Computed values

zinc-blende BN, nitrogen vacancy adjacent to a substitutional carbon impurity at the boron site (VN–CB), charge +1, spin 1/2, about C3v symmetry, nucleus: B with 4 N at 1.56 Å, 3.7 Å from the atom with the most spin, mean of 3 alike; DD-PBE0 on HSE06 geometries; ¹¹B Fermi contact term A_iso: 3.18 MHz; b(¹¹B) (A∥ = a + 2b): 0.61 MHz; e²qQ/h for ¹¹B: 0.12 MHz; Voronoi atomic spin population ρ: 0.002 electrons